Simulation summary

EAM (force field) predicts that Mo2Ag2NiAl3 (space group P4mm) has a bulk modulus B_0 of 96 GPa.
r2SCAN+D3(BJ) predicts that Hf2PtS6 (space group R-3) has a bulk modulus B_0 of 37 GPa.